| compound | space group | system | functional | remark | result |
|---|---|---|---|---|---|
| Mg3HgTe4 | No. 215 | - | SCAN+rVV10 | - | volume 33.4 Å³ per atom |
| CsNbI6 | No. 166 | - | SCAN+rVV10 | - | calculated band gap 0.65 eV |
| chalcopyrite copper gallium ditelluride | No. 122 | - | PBEsol | - | volume 26.8 Å³ per atom |
| AgCu6Si | No. 187 | - | AM05 | - | volume 12.1 Å³ per atom |
| Pd2AgSn | P4/mmm | - | OFR2 | - | calculated band gap 0.00 eV |
| BaPdGaSi2 | No. 107 | - | PBEsol | - | calculated band gap 0.00 eV |
| W3Mo | R-3m | - | SOGGA | - | density of states within about 0.4 eV of the Fermi level 0.514 states/eV per atom |
| TiAlO3 | No. 148 | +1% (0001) biaxial strain | AM05 | - | density of states within about 0.2 eV of the Fermi level 0.409 states/eV per atom; spin polarisation near the Fermi level 97.75 %; largest spin moment on one atom 0.865 μB |
| B4As3N | No. 215 | - | vdW-DF3-opt2 | - | volume 11.6 Å³ per atom |
| Ti2Sn3S7Se3 | No. 156 | [11-20] axis strained by +1.5%, remaining dimensions unchanged | r²SCAN+D3(BJ) | - | calculated band gap 0.34 eV |
| Mg4ZnSSe4 | R3m | - | HSE06 | - | calculated band gap 3.06 eV |
| MnFeAl2 | P4/mmm | +2% biaxial strain in the (100) plane, other dimensions held | PBEsol | - | lowest optical phonon at the zone centre (negative if imaginary) 201.4 cm⁻¹ |
| Sr2MgAlIn2 | No. 8 | - | r²SCAN+D3(BJ) | - | density of states within about 0.2 eV of the Fermi level 0.377 states/eV per atom |
| titanium orthosilicate (TiSiO4) | No. 186 | - | rigid-ion Morse (force field) | without LO-TO splitting | highest zone-center phonon 1057 cm⁻¹ |
| W2SO5 | No. 99 | +0.5% (110) biaxial strain | HSE06 | without LO-TO splitting | highest zone-center phonon 1083 cm⁻¹ |
| K2Ag2TiSe4 | C222 | - | rMS-RPBEl | doubtful | electron effective mass 1.08 electron masses |